DFT results

At the PBEsol ΔSCF on r²SCAN+rVV10 geometries level, a surface Mo atom (bonded to 10 Mo, and to C and Hf of the adsorbate; level with the adsorbate-free surface's top heavy atom; one of 2 alike) beside intact adsorbed HfCp2Me2 on adsorbate-free Mo (110) facet (at a coverage of 0.89/nm²) (remark: its lab check passed, but had no case like this; partly dissociated, with a bond stretched by over 18%; at best metastable, as a reacted form is lower) shows a core-level Mo 3d5/2 binding energy (from the Fermi level, calibrated to one measured line) of 227.60 eV and a core-level Mo 3d5/2 binding-energy shift (relative to the substrate's own line) of -0.30 eV.